Computed values

Q: What does r2SCAN+rVV10 give for monoclinic La₂I₅ in P2₁/m?
A: The bulk modulus is 20 GPa.